Calculated properties

Compound & Space group & Case & Method & Remark & Result \\
\hline
Mg-doped Pbcn Hf0.75Zr0.25O2 (3.12 cat.% Mg) with compensating O vacancies on 1.56% of O sites & - & 0 GPa, Hf23Zr8MgO63 quasirandom supercell, single configuration & r2SCAN+rVV10 & - & average effective coordination number of O 2.9; mean bond distance of O to its bonded neighbours 2.081 Å \\
tetragonal polymorph of HfO2 (P42/nmc) with 6.25% of its cation sites taken by Ba and 6.25% by W & - & 0 GPa, Hf28Ba2W2O64 quasirandom supercell, single configuration & r²SCAN & the same calculation in r2SCAN+rVV10 missed its lab check; the tetragonal cell is distorted, and is tetragonal only on average & average low-frequency dielectric constant at constant strain 34.1; minimum principal value of the static relative permittivity tensor at fixed strain 23.0; intermediate principal value of the clamped static dielectric tensor 38.2; highest principal component of the static clamped-strain permittivity 41.2 \\
nickel monoaluminide (NiAl) & Pm-3m & vacancy-mediated migration of indium, starting from In_Ni + V_Ni, lowest-energy pair with In moved to the Al site & optB86b-vdW on r2SCAN geometries & not checked against measurements; an upper bound; activation energies built on it missed their lab check & migration energy for three-dimensional diffusion 2.48 eV; highest saddle-point energy for solute jumps, relative to the most stable solute–vacancy pair 1.15 eV \\
iridium monosilicide (IrSi) & Pnma & silver impurity atoms dissolved, rich limits from the elemental reference phases or the onset of spontaneous vacancy formation, neglecting secondary compound phases & optB86b-vdW on r2SCAN geometries & the same calculation in r2SCAN missed its lab check & activation energy for Si-vacancy-mediated diffusion at equilibrium under Ir-rich conditions, referenced to the most stable site 3.52 eV; activation energy for Si-vacancy-mediated diffusion at equilibrium under Si-rich conditions, referenced to the most stable site 7.41 eV \\